First-principles data

[r2SCAN] SnTiF6 in #225, constrained to the SnHfF6 lattice: calculated lowest direct bandgap = 3.535 eV